| Formula | System | Method | Remark | Result |
|---|---|---|---|---|
| BPSG with an atomic ratio B:P:Si = 3:2:14 (modeled as Si28B6P4O75) | one HF molecule, at one cell's lowest site, centred 2.08 Å from the nearest atom of the undisturbed glass, closest contact H to O 1.31 Å, at rest | r2SCAN+rVV10 | the glass is a bond-switching model; for the intact gas, which may also react with the glass | harmonic wavenumber of the guest with the glass held still (highest mode) 2170 cm-1; harmonic wavenumber of the guest with the glass held still (2nd highest mode) 1050 cm-1; harmonic wavenumber of the guest with the glass held still (3rd highest mode) 1010 cm-1; harmonic wavenumber of the guest with the glass held still (4th highest mode) 410 cm-1; harmonic wavenumber of the guest with the glass held still (5th highest mode) 240 cm-1; harmonic wavenumber of the guest with the glass held still (6th highest mode) 180 cm-1 |
| rock-salt AlN doped with 8.33 at.% Yb (cation basis) | stress-free, one quasi-random Al44Yb4N48 cell | r2SCAN+rVV10 | not checked against measurements | lattice constant a 4.119 Å |